| Formula | Symmetry | System | Method | net magnetic moment μ [μB/atom] |
|---|---|---|---|---|
| FePd₂Zn | No. 139 | 90-degree spiral spin configuration | HSE06 | 0.00 |